the reaction CH3CHCH* → CH3CCH* + H* on Al-terminated Al3Ti(110) / r²SCAN+rVV10//rev-vdW-DF2 (remark: not checked against measurements) / reaction energy with each species adsorbed separately: 0.02 eV
CH$_{3}$N(CH$_{3}$)CH$_{2}$CHN(CH$_{2}$)CH$_{3}$(a) → CH$_{3}$N(CH$_{3}$)CH$_{2}$CHN(CH$_{2}$)CH$_{2}$(a) + H(a) on the Si-terminated (111) face of NiSi$_{2}$ / r²SCAN+rVV10//rev-vdW-DF2 (remark: not checked against measurements) / reaction energy with each species adsorbed separately: -0.45 eV
OH-terminated amorphous SiO$_{2}$ (4.1 OH nm⁻²), reaction [C4H10O2Si]H* + Hf(NMe2)4 → [C4H10O2Si]Hf(NMe2)3* + HNMe2 (Hf(NMe2)4 = tetrakis(dimethylamido)hafnium) at a full inhibitor layer of butyltrihydroxysilane (bound by Si(nBu)(OH)3 + H* → SiC4H11O2* + H2O; 2.8 per nm²), 1.45 nm² cell / rev-vdW-DF2//r²SCAN+rVV10 (remark: not checked against measurements; one patch of a glass that a learned potential made; the slab has a lower form) / final-state energy with products adsorbed, relative to reactants at infinite separation: -1.70 eV / reaction energy to the fully separated products, referenced to the separated reactants: -1.14 eV
the reaction Ir(MeCp)* → Ir(cyclo[C(CH2)CHCHCHCH])* + H* on Ir(211) / RPBE//rev-vdW-DF2 (remark: this method puts whole depositions too far uphill) / reaction energy with each species adsorbed separately: -0.55 eV
clean (100)-oriented TiN surface, reaction Mo(cht)(CO)3 → Mo(cht)(CO)2* + CO* (Mo(cht)(CO)3 = tricarbonyl(cycloheptatriene)molybdenum) at a full inhibitor layer of acetic acid (bound by AcOH → C2H3O2* + ½ H2; 5.6 per nm²), less one molecule per cell,, 1.78 nm² cell / rev-vdW-DF2//r²SCAN+rVV10 (remark: not checked against measurements) / final-state energy with products adsorbed, relative to reactants at infinite separation: 0.12 eV
surface reaction CH$_{2}$CHCHCHO* + O* ⟶ CH$_{2}$CHCHCO* + OH* on the Rh(111) slab / r²SCAN+rVV10//rev-vdW-DF2 (remark: not checked against measurements; the slab's lower magnetic state isn't used) / reaction energy with each species adsorbed separately: -0.08 eV
Ru(0001)-(1×1)-H with H in fcc sites, reaction aniline → NHPh* + H* (by N-H scission), 1.01 nm² cell / rev-vdW-DF2//r²SCAN+rVV10 (remark: not checked against measurements) / final-state energy with products adsorbed, relative to reactants at infinite separation: 1.12 eV
otherwise H-covered Si(001)-2×1, reaction GaCl3(g) → GaCl2* + Cl* (dissociative adsorption; GaCl2 goes to the Ge atom and Cl to the Si atom) at neighbouring atoms of two dimers in one row (bare Si and bare Ge), 2.36 nm² cell / rev-vdW-DF2//r²SCAN+rVV10 (remark: not checked against measurements) / energy change on going from the separated reactants to the product: -2.81 eV
dissociation of adsorbed SiCl$_{3}$CH$_{3}$ into adsorbed SiCl$_{2}$CH$_{3}$ and Cl on Mo(110) / optB88-vdW//rev-vdW-DF2 (remark: not checked against measurements) / reaction energy with each species adsorbed separately: -2.46 eV
the reaction Ni(CH2CHCH2)2* + H* → Ni(CH2CHCH2)* + CH3CHCH2* on Al/Ni-terminated NiAl(110) / r²SCAN+rVV10//rev-vdW-DF2 (remark: this method puts whole depositions too far uphill) / reaction energy with each species adsorbed separately: -0.55 eV
dissociation of adsorbed CHCOH into adsorbed CCOH and H on Cu(111) / RPBE//rev-vdW-DF2 (remark: not checked against measurements) / reaction energy with each species adsorbed separately: 0.82 eV
Ta(C$_{2}$H$_{5}$)F$_{4}$(a) → Ta(C$_{2}$H$_{4}$)F$_{4}$(a) + H(a) on the Al-terminated (110) face of Al$_{3}$Ta / r²SCAN+rVV10//rev-vdW-DF2 (remark: this method puts whole depositions too far uphill) / reaction energy with each species adsorbed separately: 0.33 eV
the reaction CN* → C* + N* on Ni-terminated δ-Ni2Si(100) (axes b < a < c) / RPBE//rev-vdW-DF2 (remark: not checked against measurements) / reaction energy with each species adsorbed separately: 1.73 eV
reaction Al(C2H5)(Cp)* → Al(C2H5)* + (Cp)* on Al-terminated θ-CuAl2(001) / r²SCAN+rVV10//rev-vdW-DF2 (remark: this method puts whole depositions too far uphill; a bond is so stretched that an adsorbate may be little more than its pieces) / reaction energy with each species adsorbed separately: -0.19 eV
H-terminated Si(001)-(2×1) under +1.5% in-plane strain, reaction H(g) + H* → H2(g) (abstraction by a radical) at a surface Si atom, 2.44 nm² cell / HSE06-D3(BJ)//r²SCAN+rVV10 (remark: not checked against measurements) / reaction energy with both reactants and products at infinite separation: -1.10 eV / ΔE$_{rxn}$ from the separated reactants to the adsorbed products, prior to desorption: -1.15 eV / ΔE$_{des}$ of the gaseous product: 0.05 eV
MoO(NH)Cl$_{4}$* → MoO(HCl)NCl$_{3}$* on the Mo/N-terminated β-Mo$_{2}$N(001) surface / optB88-vdW//rev-vdW-DF2 (remark: this method puts whole depositions too far uphill) / reaction energy with each species adsorbed separately: 0.28 eV
bond scission in adsorbed CH$_{2}$C(O)CHC(CH$_{2}$)O yielding CH$_{2}$CCHC(CH$_{2}$)O* + O* on the Ni/Si termination of NiSi(010) (Miller indices for b < a < c) / optB88-vdW//rev-vdW-DF2 (remark: not checked against measurements) / reaction energy with each species adsorbed separately: -0.75 eV
the reaction CH2CO* + O* → CHCO* + OH* on W(110) / r²SCAN+rVV10//rev-vdW-DF2 (remark: not checked against measurements) / reaction energy with each species adsorbed separately: 0.53 eV
scission of surface-bound Ir(PF$_{3}$)$_{4}$ into surface-bound Ir(PF$_{3}$)$_{3}$ and PF$_{3}$ on the Al/Ir termination of IrAl(110) / optB88-vdW//rev-vdW-DF2 (remark: this method puts whole depositions too far uphill) / reaction energy with each species adsorbed separately: -2.23 eV
SiBrCl$_{3}$(ads) → SiBrCl$_{2}$(ads) + Cl(ads) on Si-terminated C54-phase TiSi$_{2}$(111) / r²SCAN+rVV10//rev-vdW-DF2 (remark: not checked against measurements) / reaction energy with each species adsorbed separately: -0.66 eV
H loss from CH$_{3}$C(CH)CH$_{3}$* to give CH$_{3}$C(CH)CH$_{2}$* and H* on the Si-terminated (10-11) facet of hexagonal-phase MoSi$_{2}$ / optB88-vdW//rev-vdW-DF2 (remark: not checked against measurements) / reaction energy with each species adsorbed separately: -0.34 eV
CHC(a) → C2(a) + H(a) on the Si-terminated (10-12) face of NbSi$_{2}$ / RPBE//rev-vdW-DF2 (remark: not checked against measurements) / reaction energy with each species adsorbed separately: 0.78 eV